First-principles data

Compound; Space group; Case; Theory; Surface energy per unit area [J/m2]
Heusler GeLiPd2(111) surface; No. 225; -; r2SCAN; 1.03
MgCdSn2P4; I-4; (121) surface; r2SCAN+rVV10; 0.95